Calculated properties

Hf2GeSiO8 (I-4) | DFT-PBE | mean electron effective mass 1.24 m_e
BaSrZrSnO6 (P4/mmm), 2 + 2 superlattice | DFT-PBE | mean electron effective mass 0.33 m_e
SrPbBiTaO6 (Amm2), 2 + 2 superlattice | DFT-r2SCAN (remark: doubtful) | mean electron effective mass 0.94 m_e
CsCl-type RbBr (Pm-3m) | DFT-r2SCAN | mean electron effective mass 0.33 m_e
NaTaO3 (Amm2) | DFT-PBEsol | mean electron effective mass 0.41 m_e
FeSeS (Pmn21) | DFT-PBEsol | mean electron effective mass 1.40 m_e
Zn4S2SeTe (Pm) | DFT-PBE | mean electron effective mass 0.13 m_e
ZnHgS2 (Pmn21) | PW91 | mean electron effective mass 0.09 m_e
In2AlGaP4 (P-4m2), 1 + 1 superlattice | DFT-PBEsol | mean electron effective mass 0.12 m_e
MoWO6 (P21/m), 2 + 2 superlattice | DFT-r2SCAN (remark: doubtful) | mean electron effective mass 0.26 m_e
Sr2SeS (P4/mmm), 1 + 1 superlattice | AM05 (remark: doubtful) | mean electron effective mass 0.39 m_e
KNaLi2Cl2I2 (R3m), 1 + 1 superlattice | DFT-PBE | mean electron effective mass 0.40 m_e
CdHg2Zn3S6 (Cm) | DFT-PBEsol | mean electron effective mass 0.09 m_e
CsKAl2F8 (P-4m2), 1 + 1 superlattice | rSCAN | mean electron effective mass 0.57 m_e
matlockite-type BaFBr | PBE+SOC | mean electron effective mass 0.55 m_e
calcite-type GaBO3 (R-3c) | DFT-PBE | mean electron effective mass 0.57 m_e
tetragonal BaO2 | rSCAN | mean electron effective mass 0.56 m_e
zinc-blende AlP (F-43m) | DFT-PBE | mean electron effective mass 0.33 m_e
GaAlAsP (Pm), 1 + 1 superlattice | DFT-PBEsol | mean electron effective mass 0.11 m_e
InAl2N3 (Imm2) | PBEsol+D3(BJ) | mean electron effective mass 0.22 m_e
CdMgZn2Se2S2 (P-42m), 2 + 2 superlattice | vdW-DF | mean electron effective mass 0.15 m_e
LiSbSe2 (Pmmn) | DFT-r2SCAN (remark: doubtful) | mean electron effective mass 0.05 m_e
In3AlAs4 (Amm2) | r²SCAN+D4 | mean electron effective mass 0.03 m_e
K2ClI (R-3m) | PBEsol+D3(BJ) | mean electron effective mass 0.37 m_e
SnCl4 (P2/c) | DFT-r2SCAN (remark: doubtful) | mean electron effective mass 0.83 m_e
CaMg2Bi2 (P-3m1) | DFT-r2SCAN (remark: doubtful) | mean electron effective mass 0.30 m_e
ferroelectric LiNbO3 (R3c) | DFT-PBEsol (remark: doubtful) | mean electron effective mass 1.46 m_e
Ag2YInTe4 (P2221), 2 + 2 superlattice | DFT (LDA) | mean electron effective mass 0.15 m_e
SnPbSSe (Pmn21), 4 + 4 superlattice | DFT (LDA) | mean electron effective mass 0.26 m_e
AlGa2P3 (P3m1) | DFT-PBEsol | mean electron effective mass 0.36 m_e
GaAlO3 (Cm) | optB86b-vdW | mean electron effective mass 0.33 m_e
In2Al2SSe3 (P3m1) | rVV10 (remark: doubtful) | mean electron effective mass 0.43 m_e